compound, space group, system, theory, result
KLiBr2, Cmcm, "neutral lithium monovacancy, vs. pure elements, 32 atoms/cell", PET-OMat-S (machine-learned potential), defect formation energy 3.11 eV
FeCoPt6, Fm-3m, -, r2SCAN+rVV10, calculated VBM–CBM gap 0.00 eV